{"compound": "bare, unpassivated (100) TiN", "system": "surface Ti atom (bonded to 5 N, and to C of the adsorbate; 0.1 Å below the adsorbate-free surface's top heavy atom; one of 2 alike) beside intact adsorbed CoCp(CO)2, coverage 0.86 × 10¹⁴ cm⁻²", "method": "RPBE ΔSCF on r2SCAN+rVV10 geometries", "remark": "its lab check passed, but had no case like this; partly dissociated, with a bond stretched by over 18%; its calibration, in a metal, may not carry over", "E_B(Ti 2p3/2) (E_F = 0, calibrated to one experimental line) [eV]": 454.84}
{"compound": "pristine (001) facet of C54-type TiSi₂", "system": "surface Ti atom (bonded to 8 Si, and to F of the adsorbate; level with the adsorbate-free surface's top heavy atom) beside intact adsorbed HF, coverage 0.64 × 10¹⁴ cm⁻²", "method": "RPBE ΔSCF on r2SCAN+rVV10 geometries", "remark": "its lab check passed, but had no case like this; the thin slab distorts; the surface is metastable, as it has a lower form; its calibration, in a metal, may not carry over", "E_B(Ti 2p3/2) (E_F = 0, calibrated to one experimental line) [eV]": 453.99}